r2SCAN meta-GGA gives an O atom (bonded to 1 In and 2 Ga; 2.84 Å from the defect) at interstitial H (charge +1; as a hydroxyl; nearest metals In at 2.7 Å, In at 2.8 Å, In at 3.0 Å, Ga at 3.2 Å and Ga at 3.3 Å) in amorphous InGaZnO4 of low density (5.53 g/cm³) (remark: such values missed their lab check; a learned potential made the glass; includes a lasting rearrangement of the glass) a ¹⁷O quadrupolar coupling constant C_Q of 5.22 MHz and a quadrupole asymmetry parameter η of 0.37. r2SCAN meta-GGA gives an O atom (bonded to 1 In and 3 Zn; 3.06 Å from the defect) at interstitial H (charge +1; as a hydroxyl; nearest metals Zn at 2.3 Å, Zn at 2.3 Å, Zn at 2.6 Å, In at 2.6 Å and In at 2.8 Å) in amorphous In-Zn-O with In:Zn = 1:1 (remark: such values missed their lab check; a learned potential made the glass) a ¹⁷O quadrupolar coupling constant C_Q of 3.60 MHz and a quadrupole asymmetry parameter η of 0.71. r2SCAN meta-GGA gives an O atom (bonded to 4 In; 3.98 Å from the defect) at interstitial H (charge -1; as H on metal; nearest metals Zn at 1.8 Å, In at 1.9 Å, In at 2.9 Å, In at 3.3 Å and In at 3.4 Å) in amorphous mixed oxide of indium, gallium and zinc in the atomic proportions 10:1:1 (remark: such values missed their lab check; a learned potential made the glass; the structure isn't a minimum in HSE06; usually not the lowest form at this charge; the sign means little, as η is near 1) a ¹⁷O quadrupolar coupling constant C_Q of 1.60 MHz and a quadrupole asymmetry parameter η of 0.92. r2SCAN meta-GGA gives an O atom (bonded to 3 Ga at 1.84 to 1.89 Å) in amorphous In-Ga-O with In:Ga = 1:2 (undefected host, quenched structure no. 6) (remark: such values missed their lab check; a learned potential made the glass) a ¹⁷O quadrupolar coupling constant C_Q of 4.99 MHz and a quadrupole asymmetry parameter η of 0.86.